First-principles data

rMS-RPBEl gives rhombohedral HgSn4Se5 (R-3m, rhombohedral) a computed energy gap of 0.00 eV.
CAM-B3LYP+SOC predicts that rhombohedral In4Al3N7 (R3m, rhombohedral) has a computed energy gap of 5.44 eV.
rev-vdW-DF2 predicts that orthorhombic Ta2WVS8 (Imm2, orthorhombic) (under 1 GPa) has a computed energy gap of 0.00 eV.
HSE06 gives In3AlNP3 (P3m1) a computed energy gap of 0.00 eV.
r2SCAN gives hexagonal copper germanide (P6_3/mmc, hexagonal) a computed energy gap of 0.00 eV.
TASK predicts that LiYBr4 (P2/m) (+2% uniaxial strain along [010]) has a computed energy gap of 4.69 eV.
M06 gives BaAu2HfSe4 (I222) a computed energy gap of 2.12 eV.
HSE06 gives monoclinic WSe3O12 (C2, monoclinic) (uniaxial ε_[001] = +2%, ε⊥ = 0) a computed energy gap of 1.48 eV.
HSE06+D3(BJ) predicts that triclinic C24H15F6O8PSe8 (P-1, triclinic) has a computed energy gap of 0.15 eV.
HISS predicts that monoclinic NiCo2CuSn4 (C2/m, monoclinic) (constrained to the NiAu2CuSn4 lattice) has a computed energy gap of 0.00 eV.
HSE06+D3 gives monoclinic C3H9ClSi (P2_1/m, monoclinic) (under +3.6% shear between [001] and [010]) a computed energy gap of 7.23 eV.
HSE06 predicts that Tl2NbBr2I4 (I4/mmm) (remark: doubtful: a missing or small moment may come from starting with too little spin, or none) has a computed energy gap of 0.00 eV.
optB88-vdW gives tetragonal ScPt6Ga (P4/mmm, tetragonal) a computed energy gap of 0.00 eV.
HSE06+D3(BJ) predicts that trigonal WReS2Te2 (P-3m1, trigonal) has a computed energy gap of 0.00 eV.
N12-SX gives hexagonal Pd2S (P6_3/mmc, hexagonal) a computed energy gap of 0.00 eV.
r2SCAN predicts that orthorhombic MnNi2 (Pnma, orthorhombic) has a computed energy gap of 0.00 eV.
v2-sregTM predicts that monoclinic Ti4Co2AgIn4 (P2/m, monoclinic) (+2.4% equibiaxial strain in (001)) has a computed energy gap of 0.00 eV.
LDA gives Cs3H2F (Cmcm) a computed energy gap of 2.33 eV.
HSE06@PBE gives orthorhombic RbAuO2 (Cmcm, orthorhombic) a computed energy gap of 3.25 eV.
HSE06+D3 predicts that rhombohedral selenium (R-3, rhombohedral) (under 1.5 GPa) has a computed energy gap of 2.09 eV. Experimentally, Se (rhombohedral (Se6 rings), R-3) at ambient pressure has a band gap of 1.9 eV.
HSE06 gives rhombohedral SiSb2Te4 (R3m, rhombohedral) (R3m ordering, 30% unlike pairs) a computed energy gap of 0.26 eV.
LDA predicts that PbSnS2 (Amm2) (+1% biaxial strain in the (001) plane) has a computed energy gap of 0.57 eV. In the lab, unstrained PbSnS2 (Pnma) shows an optical gap of 1.05 eV.
B1WC predicts that Cd3Hg2S5 (Imm2) (+1.5% biaxial strain in the (001) plane) has a computed energy gap of 1.10 eV.
HSE12 gives C10H2I2O2S2 (P21/c) (at 1.5 GPa) a computed energy gap of 1.59 eV.
HSE06 gives trigonal Ho2CN2O2 (P-3m1, trigonal) (under 5 GPa) (remark: doubtful: the cells may be in different spin or electronic states, so their differences needn't come from the stated change) a computed energy gap of 5.15 eV.
PBEsol0 predicts that trigonal SnHgSe2 (P3m1, trigonal) has a computed energy gap of 0.96 eV.
WC predicts that orthorhombic HCdOF (Pmn2_1, orthorhombic) has a computed energy gap of 1.84 eV.
rMS-RPBEl predicts that trigonal Ga3PAs2 (P-3m1, trigonal) (constrained to the In3PAs2 lattice) has a computed energy gap of 0.00 eV.
optB88-vdW gives α-krypton difluoride a computed energy gap of 3.01 eV.
GLLB-SC gives triclinic C6H4S4 (P-1, triclinic) (under 4 GPa) a computed energy gap of 2.27 eV.
HSE06 gives Pb3Te2Br2 (C2/m) (+1.5% biaxial strain in the (001) plane, other dimensions held) a computed energy gap of 1.60 eV.
r2SCAN predicts that orthorhombic NbW3Mo (Fmm2, orthorhombic) (under 4 GPa) has a computed energy gap of 0.00 eV.